We ran PBE+D3(BJ) on a neutral Se-on-S antisite defect (site 4 of 6) in ordered WS1.2Se0.8 (space group Cm) (30-atom host supercell) and found that its average nearest-neighbor outward relaxation at the defect site is 0.016 angstrom and its largest host-atom relaxation distance is 0.027 angstrom.
We ran LDA on HfSnS2Se2 (space group Pm) and found that its formation energy is -0.97 eV per atom.
When a (001)-oriented TiGe2O6 surface (space group C2) (11.7 Å thick) is calculated with GGA-PBE, the surface energy γ is 0.66 J/m2.
We ran PW91 on ZrTi2TaVN5 (space group Imm2) and found that its net spin moment is 0.10 μB per atom.
We ran PBE+D3 on a Zn substitutional on Al in AlBN2 (space group P-4m2) (substitution level 1/8) and found that its largest atomic spin magnetic moment is 0.178 μ_B.
Experimentally, Pt (Fm-3m) has a work function of 5.7 eV. We ran GGA-PBE on the (001) surface of Pt (space group Fm-3m) (21.8 Å film) and found that its electron work function is 5.65 eV.
When TiTaSi4 (space group Amm2) is calculated with r2SCAN+rVV10, the DOS within ~0.4 eV of E_F is 0.389 states/eV per atom.
We ran GGA-PBEsol on In3AlGa2N6 (space group Cm) and found that its cell volume per atom is 13.2 Å3/atom.